Calculated properties

the gas-phase reaction SiMe2 → SiMe + Me by a collision-limit estimate on r2SCAN-D4//PBE0-D3(BJ) (remark: not checked against measurements) -> log10 of the upper limit to the high-pressure-limit rate constant (s⁻¹) at 200 °C -14.2, log10 of the upper limit to the high-pressure-limit rate constant (s⁻¹) at 300 °C -8.7, log10 of the upper limit to the high-pressure-limit rate constant (s⁻¹) at 400 °C -4.8
alpha-quartz silica (P3₂21), complex formed by a substitutional Zr impurity at the Si site and a substitutional F impurity at the O site, charge +1, C1 symmetry, local vibrational mode: the only one, mainly a stretch of Si-F, in a phonon gap by PBEsol at r2SCAN's lattice (remark: its lab check passed, but had no case like this) -> harmonic frequency 916 1/cm
a-HfO₂ with an areal fluorine density of 6.7×10¹⁴ cm⁻², reaction Hf(acac)2* + 2 F* → Hf vacancy + HfF2(acac)2(g) at a top Hf atom (originally bonded to 5 F and 1 O), 1.19 nm² cell by RPBE//r2SCAN+rVV10 (remark: not checked against measurements; a state may be metastable; crowded by its periodic images; one patch of a glass that a learned potential made; the surface is metastable, as it has a lower form) -> desorption energy (E_des) of the etch product 0.49 eV
a-InGaZnO₄ (cooling rate 270 K/ps), nearest metal to an H on metal at interstitial H (charge -1) by HSE06 ΔSCF on r2SCAN geometries (remark: not checked against measurements; a learned potential made the glass; without the cell's charged background, about 0.2 eV higher per unit of positive charge; some sites include a lasting rearrangement of the glass; most sites probably have a lower form) -> average Ga 2p chemical shift at 12 gallium sites from the mean gallium binding energy in the defect-free film -0.33 eV, lowest Ga 2p binding energy shift among 12 Ga sites with respect to the Ga average in the defect-free film -0.65 eV, Ga 2p chemical shift with respect to the average Ga 2p binding energy in the defect-free film, highest of 12 sites where that atom is gallium 0.16 eV, Ga 2p core-level binding energy shift relative to the Ga average in the defect-free film, averaged over the 5 sites bonded to 3 O and 1 H -0.31 eV, Ga 2p core-level binding energy shift relative to the Ga average in the defect-free film, averaged over the 7 sites bonded to 4 O and 1 H -0.35 eV, average In 3d chemical shift at 6 indium sites from the mean indium binding energy in the defect-free film -0.08 eV
gaseous IrH(CH3O)(MeCp) by ωB97X-D3(BJ) -> μ_tot 3.17 D
clean Si(100)-p(2×2) with buckled dimers, C atom (in C6H15O3Si; bonded to 2 H, O and C; one of 2 alike) of reacted Si(OEt)4 (split into C6H15O3Si (on Si) and C2H5O (on Si)), coverage 0.85 per nm² by HSE06 ΔSCF on r2SCAN+rVV10 geometries (remark: not checked against measurements; other products may be lower; less sure, as electrons probably drifted into a level that the hole pulls down) -> core-level C 1s binding-energy shift (relative to C bonded to 2 H, O and C in gaseous Si(OEt)4) 0.86 eV
In2O3 (Ia-3) with Cl on 2.08% of the O sites (9.5×10²⁰ cm⁻³), periodic array of neutral dopants, at the undoped r2SCAN lattice, no spin-orbit coupling by LAK on r2SCAN geometries (remark: not checked against measurements) -> Fermi energy measured from the bottom of the conduction band 1.159 eV
amorphous Al₂O₃ with 7.2×10¹⁴ OH/cm², reaction O-H* + AlMe3 → O-AlMe2* + CH4 (AlMe3 = trimethylaluminium) at a full inhibitor layer of aniline (bound by aniline + OH* → C6H6N* + H2O; 4.5 per nm²), less one molecule per cell,, 1.11 nm² cell by ωB97M-V//r2SCAN+rVV10 (remark: not checked against measurements; one patch of a glass that a learned potential made; the slab has a lower form) -> apparent barrier (transition state vs. separated reactants) 0.14 eV, activation energy from the adsorbed state 1.24 eV, ΔE‡ shift of the TS level by the inhibitor (inhibited − uninhibited, best site on each) 1.47 eV, reaction energy from the separated reactants to the adsorbed products -1.99 eV, reaction energy from the separated reactants to the separated products -2.09 eV
monoclinic gallium oxide, Na at an interstitial site, with the pure elements as reservoirs by rev-vdW-DF2 with HSE06 band edges (remark: a lower state may be missing; not checked against measurements) -> ΔHf (EF = E_VBM + Eg/2) 0.40 eV, stable charge state q at midgap EF 1 e
Al solute atom in the Σ9 (114)/[11̄0] symmetric tilt GB of face-centred cubic Cu, one solute atom per 1.08 nm² by DFT (PBEsol) (remark: only its sign in r2SCAN was checked against measurements) -> ΔW_sep per solute atom (Rice-Wang), solute at the most stable site of either fracture surface, negative for embrittlement -0.08 eV
dissociation of adsorbed SiH₄ into adsorbed SiH₃ and H on F-precovered Mo(110) (10.7 F atoms per nm²), 1.12 nm² cell by harmonic transition-state theory on RPBE//rev-vdW-DF2 (remark: the layer has a lower arrangement that the search missed; the layer rearranges into a higher form than its reference, and a lower one may exist) -> common logarithm of the reaction probability per surface collision from the gas phase at 300 °C, layer blocking not included 0.0
In-Ga-Zn oxide (amorphous, 2:1:3 metal atomic ratio), O atom (bonded to 2 In and 2 Zn at 1.91 to 2.36 Å), defect-free, quenched sample 1 by r2SCAN with semicore states (remark: such values missed their lab check; a learned potential made the glass; the sign means little, as η is near 1) -> ¹⁷O C_Q -1.94 MHz
a 6-atom Co cluster on bare GaN(10-10), unreacted with the surface by HSE06+D3(BJ)//r2SCAN+rVV10 (remark: the same calculation in r2SCAN+rVV10 missed its lab check; the program warned about an electronic state; the flat form isn't level) -> energy of the heaped or upright form less the flat-lying form -0.22 eV
gas-phase dissociative electron attachment e⁻ + SiEtCl → SiEt + Cl⁻ by ωB97M-V//ωB97X-D3(BJ) (remark: not checked against measurements) -> minimum energy thermochemically required for the reaction at 0 K 1.06 eV
gas-phase dissociation SiI(NMe2)⁻ → Si(NMe2)⁻ + I by ωB97M-V//ωB97X-D3(BJ) (remark: not checked against measurements; a ground state's spin is unsure) -> dissociation energy at 0 K 3.58 eV
In-Ga-Zn oxide (amorphous, 5:1:3 metal atomic ratio), O atom (bonded to 4 In; 3.49 Å from the defect) at an O vacancy holding two H (charge 0; as two H on metals; the missing O was bonded to 2 In and 1 Zn; nearest metals In at 2.1 Å, In at 2.1 Å, Zn at 2.2 Å, In at 3.2 Å and Zn at 3.2 Å) by r2SCAN meta-GGA (remark: such values missed their lab check; a learned potential made the glass) -> ¹⁷O C_Q -2.54 MHz, quadrupolar asymmetry 0.58
gaseous CoCp(PH3)⁻, anion of: (cyclopentadienyl)(phosphine)cobalt by ωB97M-V//ωB97X-D3(BJ) -> ground state multiplicity M 2
otherwise unpassivated Ge(001)-(2×1), reaction GeH2* → Ge* + H2(g) (elimination from an adsorbed fragment; the group's H leaves with one of its own H atoms) bridging neighbouring atoms of two dimers in one row (Ge and Ge), 2.56 nm² cell by transition-state theory on rev-vdW-DF2//r2SCAN+rVV10 (remark: not checked against measurements; a higher saddle may lie on the way; other bonds change too; the surface rearranged as it relaxed) -> log10 of the rate constant in s⁻¹ at 300 °C 3.6, log10 of the rate constant in s⁻¹ at 400 °C 5.1, log10 of the rate constant in s⁻¹ at 500 °C 6.1
reaction TiCl* → Ti* + Cl* on Si-terminated TiSi(210) (axes b < c < a) by harmonic transition-state theory on optB88-vdW//rev-vdW-DF2 (remark: the same calculation in rev-vdW-DF2 missed its lab check on barriers; the saddle has no imaginary mode on a rigid slab) -> log10 of the forward rate constant in s⁻¹ at 200 °C 2.3, log10 of the forward rate constant in s⁻¹ at 300 °C 4.3, log10 of the forward rate constant in s⁻¹ at 400 °C 5.7
F/NiSi(010) (coverage 3.5 atoms nm⁻², clean starting surface, Pnma cell with b shortest), 1.13 nm² cell by r2SCAN+rVV10 (remark: the starting surface has a lower form) -> Q_Bader (mean) of added F bound to 1 Si -0.87 e, r(F-Si), average bond length for added F atoms bonded to 1 Si 1.599 Å
molybdenum disilicide (I4/mmm), C11b structure, in shear on (011) along [100], other stresses relaxed by RPBE -> shear stress (true) at 1.4% applied shear strain 2.58 GPa, shear stress (true) at 3.5% applied shear strain 6.42 GPa, shear stress (true) at 7% applied shear strain 12.5 GPa, shear stress (true) at 10.5% applied shear strain 18.1 GPa, shear stress (true) at 14% applied shear strain 22.4 GPa
gas-phase reaction Si(vinyl)Cl3 → SiCl3 + vinyl by PBE0-D3(BJ) (remark: not checked against measurements) -> reaction enthalpy for bond cleavage at 298 K 403.4 kJ/mol, entropy change of the reaction at 298 K and 1 bar 178 J/(mol K)
beta-Si₃N₄ (0001) with 6.0 OH and 6.0 NH groups per nm², bis(ethylcyclopentadienyl)ruthenium adsorbed on a full inhibitor layer of bis(dimethylamino)dimethylsilane (bound by SiMe2(NMe2)2 + H* → SiC4H12N* + C2H7N; 2.0 per nm²), less one molecule per cell,, 1.50 nm² cell by transition-state theory on ωB97M-V//r2SCAN+rVV10 (remark: not checked against measurements; the slab has a lower form; with estimated vibrations) -> Arrhenius activation energy Ea,des for desorption of the intact molecule, T = 250 °C 1.15 eV, log10 of the molecular desorption rate constant in s⁻¹ at 150 °C 4.6, log10 of the molecular desorption rate constant in s⁻¹ at 250 °C 7.2, log10 of the molecular desorption rate constant in s⁻¹ at 350 °C 9.0
In-Ga-Zn oxide (amorphous, 1:2:1 metal atomic ratio), Zn atom (bonded to 4 O at 1.88 to 2.17 Å), defect-free, quenched sample 1 by r2SCAN with semicore states (remark: such values missed their lab check; a learned potential made the glass) -> ⁶⁷Zn quadrupole coupling constant (C_Q) 25.4 MHz